DFT results

crystal, case, theory, remark, result
m-ZrO2, "germanium-hafnium pair (Ge_Zr–Hf_Zr), charge state -1, total spin 1/2, approximate point group C1", r2SCAN on HSE06 geometries, this charge is never the stable one, sum of Ge atomic spin populations 0.48 electrons; sum of Hf atomic spin populations 0.00 electrons; sum of O atomic spin populations 0.46 electrons; sum of Zr atomic spin populations 0.06 electrons
diamond-cubic Ge, "sulfur-vacancy pair (S_Ge–V_Ge), experimental lattice parameters, q = +1, S = 1/2, approximately Cs symmetry", DD-PBE0 on HSE06 geometries, probably depends on the cell's size; sensitive to the k-mesh, sum of Ge atomic spin populations 0.99 electrons; sum of S atomic spin populations 0.01 electrons
rutile GeO2, "zinc on the germanium site (Zn_Ge), +1 charge state, S = 3/2, approximate C2h symmetry", PBEsol on HSE06 geometries, another electronic state than HSE06's; not a gapped ground state in this method, sum of Ge atomic spin populations -0.06 electrons; sum of O atomic spin populations 2.86 electrons; sum of Zn atomic spin populations 0.20 electrons